Calculated properties

- a-InGaZnO₄ (cooling rate 270 K/ps), In atom (bonded to 6 O at 2.06 to 2.49 Å), defect-free quenched configuration #5: DFT (r2SCAN) (remark: such values missed their lab check, which had only other elements; a learned potential made the glass) C_Q(¹¹⁵In) -226 MHz, EFG tensor asymmetry 0.59